First-principles data

We ran r²SCAN on Pt6Ba2SbP (C2/m) and found that its states at the Fermi level per eV per atom of its element (Ba 5d) is 0.26, its states at the Fermi level per eV per atom of its element (Pt 5d) is 0.28, its states at the Fermi level per eV per atom of its element (Sb 5s) is 0.046, its states at the Fermi level per eV per atom of its element (Sb 5p) is 0.38 and its states at the Fermi level per eV per atom of its element (P 3p) is 0.24.
When Y5Al2Te (I4/mcm) is calculated with r²SCAN, the states at the Fermi level per eV per atom of its element (Y 4d) is 1.14, the states at the Fermi level per eV per atom of its element (Al 3p) is 0.28, the states at the Fermi level per eV per atom of its element (Te 5s) is 0.012 and the states at the Fermi level per eV per atom of its element (Te 5p) is 0.053.
When Zn5Ca2Ge3 (Ibam) is calculated with r²SCAN, the states at the Fermi level per eV per atom of its element (Ca 3d) is 0.17, the states at the Fermi level per eV per atom of its element (Zn 3d) is 0.006, the states at the Fermi level per eV per atom of its element (Ge 4s) is 0.019 and the states at the Fermi level per eV per atom of its element (Ge 4p) is 0.18.
We ran r²SCAN on La2Pd4AgAl3 (P-4m2) and found that its states at the Fermi level per eV per atom of its element (La 5d) is 0.82, its states at the Fermi level per eV per atom of its element (La 4f) is 0.093, its states at the Fermi level per eV per atom of its element (Pd 4d) is 0.21, its states at the Fermi level per eV per atom of its element (Ag 4d) is 0.057 and its states at the Fermi level per eV per atom of its element (Al 3p) is 0.65.
When In6Pd4Ca (P-6m2) is calculated with r²SCAN, the states at the Fermi level per eV per atom of its element (Ca 3d) is 0.30, the states at the Fermi level per eV per atom of its element (Pd 4d) is 0.20, the states at the Fermi level per eV per atom of its element (In 5s) is 0.082 and the states at the Fermi level per eV per atom of its element (In 5p) is 0.32.
We ran r²SCAN on Au2AgLa (Pmmn) and found that its states at the Fermi level per eV per atom of its element (La 5d) is 0.84, its states at the Fermi level per eV per atom of its element (La 4f) is 0.091, its states at the Fermi level per eV per atom of its element (Ag 4d) is 0.031 and its states at the Fermi level per eV per atom of its element (Au 5d) is 0.048.
When La4COS2 (P2/m) is calculated with r²SCAN, the states at the Fermi level per eV per atom of its element (La 5d) is 0.59, the states at the Fermi level per eV per atom of its element (La 4f) is 0.095, the states at the Fermi level per eV per atom of its element (C 2p) is 0.12, the states at the Fermi level per eV per atom of its element (O 2p) is 0.037 and the states at the Fermi level per eV per atom of its element (S 3p) is 0.061.
We ran r²SCAN on NbPdBa2O6 (Fm-3m) and found that its states at the Fermi level per eV per atom of its element (Ba 5d) is 0.002, its states at the Fermi level per eV per atom of its element (Pd 4d) is 0.54, its states at the Fermi level per eV per atom of its element (Nb 4d) is 0.059 and its states at the Fermi level per eV per atom of its element (O 2p) is 0.094.
We ran r²SCAN on Pd12Y2As7 (P-3) and found that its states at the Fermi level per eV per atom of its element (Y 4d) is 0.62, its states at the Fermi level per eV per atom of its element (Pd 4d) is 0.38, its states at the Fermi level per eV per atom of its element (As 4s) is 0.051 and its states at the Fermi level per eV per atom of its element (As 4p) is 0.49.
When Fe2AsTe3 (Pm) is calculated with r²SCAN, the states at the Fermi level per eV per atom of its element (Fe 3d) is 0.26, the states at the Fermi level per eV per atom of its element (As 4s) is 0.022, the states at the Fermi level per eV per atom of its element (As 4p) is 0.13, the states at the Fermi level per eV per atom of its element (Te 5s) is 0.008 and the states at the Fermi level per eV per atom of its element (Te 5p) is 0.11.
We ran r²SCAN on Fe2Nd5B6 (R-3m) and found that its states at the Fermi level per eV per atom of its element (Nd 5d) is 0.50, its states at the Fermi level per eV per atom of its element (Fe 3d) is 0.78 and its states at the Fermi level per eV per atom of its element (B 2p) is 0.084.
We ran r²SCAN on Ni2Mg2La (I4/mmm) and found that its states at the Fermi level per eV per atom of its element (La 5d) is 0.84, its states at the Fermi level per eV per atom of its element (La 4f) is 0.081 and its states at the Fermi level per eV per atom of its element (Ni 3d) is 0.45.
When SnUIn2Te4 (P2/m) is calculated with r²SCAN+rVV10, the states at the Fermi level per eV per atom of its element (In 5s) is 0.23, the states at the Fermi level per eV per atom of its element (In 5p) is 0.054, the states at the Fermi level per eV per atom of its element (U 6d) is 0.24, the states at the Fermi level per eV per atom of its element (U 5f) is 1.51, the states at the Fermi level per eV per atom of its element (Sn 5s) is 0.079 and the states at the Fermi level per eV per atom of its element (Sn 5p) is 0.096.
We ran r²SCAN on Ga4Zn6Sr (P-6m2) and found that its states at the Fermi level per eV per atom of its element (Sr 4d) is 0.20, its states at the Fermi level per eV per atom of its element (Zn 3d) is 0.010, its states at the Fermi level per eV per atom of its element (Ga 4s) is 0.045 and its states at the Fermi level per eV per atom of its element (Ga 4p) is 0.35.
When Pt3LaGe (P4mm) is calculated with r²SCAN, the states at the Fermi level per eV per atom of its element (La 5d) is 0.76, the states at the Fermi level per eV per atom of its element (La 4f) is 0.11, the states at the Fermi level per eV per atom of its element (Pt 5d) is 0.33, the states at the Fermi level per eV per atom of its element (Ge 4s) is 0.076 and the states at the Fermi level per eV per atom of its element (Ge 4p) is 0.46.
We ran r²SCAN on Ga3Mg9Ba (C2/m) and found that its states at the Fermi level per eV per atom of its element (Ba 5d) is 0.76, its states at the Fermi level per eV per atom of its element (Ga 4s) is 0.062 and its states at the Fermi level per eV per atom of its element (Ga 4p) is 0.39.